## GeSi5 (Imm2)
GGA-PBEsol results
ΔE_f: 0.01 eV atom⁻¹

## LuRh3B2 (#191)
optB88-vdW results
density of states within about 0.4 eV of the Fermi energy: 0.369 states/eV per atom